Calculated properties

Pnma GeSe(100)/Fm-3m MgO(100) heterointerface
functional: r2SCAN+rVV10 with HSE06 band edges
valence offset (film less substrate): 1.33 eV
conduction offset (film less substrate): -4.03 eV

Fm-3m YSb(100) contact to Pnnm In4Se3(010)
functional: r2SCAN+rVV10 with HSE06 band edges
remark: this method failed a lab check: a barrier's change between two metals on one substrate
electron barrier: 0.238 eV
hole barrier: 0.385 eV

P6_3/mmc NiAs(10-10)/P3_121 Te(10-10) interface
functional: r2SCAN+rVV10
shortest distance across: 2.52 Å
interface dipole: 0.414 eV

BiOBr/ZrSe3 vdW heterojunction
functional: HSE06 with r2SCAN's spin-orbit shift
calculated lower sheet's gap: 1.22 eV
calculated upper sheet's gap: 3.08 eV